First-principles data

Crystal & Space group & Functional & Remark & Magnetic moment per atom [μ_B/atom] \\
\hline
LiPbBO3 & P-1 & DFT (r2SCAN) & - & 0.0 \\
Ca2FeRuB2 & P-4m2 & r²SCAN+rVV10 & - & 0.3 \\
ZrIrH6Te & C2/m & DFT (r2SCAN) & - & 0.0 \\
RbAu3Se2 & P-3m1 & DFT-PBEsol & - & 0.0 \\
SrMgZnN2 & P3m1 & DFT (r2SCAN) & - & 0.0 \\
Ni2Mn3O8 & P4332 & r²SCAN+U & the magnetic order is undecided & 0.7 \\
Co3SCl4 & I212121 & r²SCAN+U & - & 0.0 \\
LiBiO2 & Ibam & DFT-PBE & - & 0.0 \\
LiCdMn2Se4 & I-4 & DFT-PBE & - & 0.0 \\
KLiPbO2 & C2/m & HSE06+D3 & - & 0.0 \\
K2LiLuP2 & Ibam & HSEsol & - & 0.0 \\
Tl2Hg3Te2Se2 & C2/c & DFT (r2SCAN) & - & 0.0 \\
Be3Sc2O3(BO3)2 & R3 & DFT (r2SCAN) & - & 0.0 \\
Sr2MnTcO6 & Fm-3m & DFT (r2SCAN) & - & 0.0 \\
KTaI6 & F-43m & DFT (r2SCAN) & - & 0.0 \\
NaInSeS & R3m & DFT (r2SCAN) & - & 0.0 \\
CaIr2P2 & P3221 & DFT-PBE & - & 0.0 \\
CsMnAuSe2 & Cmme & r²SCAN+rVV10 & - & 0.0 \\
LiYO2 & R-3m & hybrid DFT (HSE06) & - & 0.0 \\
NaLiZnO2 & P3m1 & DFT (r2SCAN) & - & 0.0 \\
NaScTi2O6 & R3 & DFT (r2SCAN) & - & 0.0 \\
La2MgNiO6 & R-3 & DFT (r2SCAN) & - & 0.0 \\
Mn2(BF4)F3 & C2 & r²SCAN+U & - & 0.0 \\
AgPaSe3 & Cmcm & r²SCAN+D4 & - & 0.0 \\